At the WC level, SiSn [P63/mmc] (remark: doubtful: it includes the strain energy of another functional's geometry) shows a relative total energy (P3m1 phase taken as zero) of 183.7 meV atom⁻¹.
According to r²SCAN, 4H-silicon carbide (P63mc starting geometry) has a relative total energy (P3m1 phase taken as zero) of 0.02 meV atom⁻¹.
According to optPBE-vdW, 4H-zinc sulfide (P63mc starting geometry) has a relative total energy (P3m1 phase taken as zero) of 1.74 meV atom⁻¹.